First-principles data

formula & system & functional & remark & result \\
\hline
In:HfO₂ in the non-polar Pbcn phase, with In on 12.5% of cation sites and compensating V_O on 3.12% of O sites & zero pressure, one Hf₂₈In₄O₆₂ SQS & HSE06 on r2SCAN+rVV10 geometries & not checked against measurements & theoretical band gap (counting any defect levels) 4.6 eV \\
wurtzite-type Al₀.₈₆Sc₀.₁₄N in bulk form & ordered alloy with zigzag chains of the rarer cation, stress-free & HSE06 on r2SCAN+rVV10 geometries & not checked against measurements & theoretical band gap 4.8 eV \\